Computed values

[PBEsol on HSE06 geometries] α-Al2O3 (space group R-3c), C on O's site next to N on O's site, charge +2, spin 1/2, about C1 symmetry, nucleus: Al with 5 O at 1.86 to 2.00 Å and 1 N at 1.96 Å, 2.86 Å from the atom with the most spin (remark: the sign means little, as η is near 1): quadrupole coupling eQVzz/h of ²⁷Al = -2.73 MHz
[r²SCAN on HSE06 geometries] wurtzite AlN (space group P63mc), O on N's site, charge 0, spin 1/2, about Cs symmetry, nucleus: Al with 3 N at 1.86 to 1.87 Å and 1 O at 1.87 Å, 3.2 Å from the atom with the most spin (remark: this charge is never the stable one): quadrupole coupling eQVzz/h of ²⁷Al = 11.3 MHz, net spin on the atom (in its Voronoi cell) = 0.009 electrons